Simulation summary

PBEsol predicts that IrCu5 (C2/m) has a shortest interatomic distance of 2.498 angstrom. LAK gives ZnSiN2 (R3m) a calculated widest band gap in the vicinity of the Fermi level of 1.230 eV and a calculated electronic gap between occupied and empty levels of 1.230 eV. PBE predicts that W3Al2MoN6 (Cm) has a density of 11.02 g cm⁻³, an average nearest-neighbor distance of 2.075 angstrom, a lattice parameter a of 11.88 angstrom, a unit-cell parameter b of 2.864 angstrom, a lattice parameter c of 7.509 angstrom and a β (conventional cell) of 112.1 degrees. WC predicts that the (010) surface of TiSi (Cmmm) (12.6 Å film) (remark: doubtful: it includes the strain energy of another functional's geometry) has a specific surface energy of 1.39 J m⁻². PBE predicts that ordered Ga0.2Al0.8As (Imm2) has an atomic volume of 23.7 Å³/atom. r2SCAN gives the (010) surface of CSi2N4 (P21/m) (5.5 Å film) an ionization potential of 6.23 eV. PBE gives a neutral H interstitial in zinc-blende SiGe (F-43m) (54-atom cell) (remark: doubtful: the moment doesn't fit the electron count, so bands are partly filled on this k-mesh) a M_tot per cell of 0.725 Bohr magnetons and a largest local spin magnetic moment μ_spin of 0.038 Bohr magnetons. PBEsol gives ordered LiCl0.75Br0.25 (11-20) (R-3m) (film thickness 9.3 Å) a calculated band gap E_g of 4.73 eV. MACE-MPA-0 (machine-learned potential) gives MnCoNi (P3m1) an enthalpy of formation of 0.05 eV per atom. LDA gives Ni3In2Sb2 (Cm) (remark: doubtful: it includes the strain energy of another functional's geometry) an enthalpy of formation of -0.15 eV per atom. SevenNet-l3i5 (machine-learned potential) predicts that InGaAl2O6 (R3) has an enthalpy of formation of -2.31 eV per atom. PET-OMat-S (machine-learned potential) predicts that the (001) surface of Ti2NbN3 (I4/mmm) (19.2 Å film) has a specific surface energy of 1.17 J m⁻².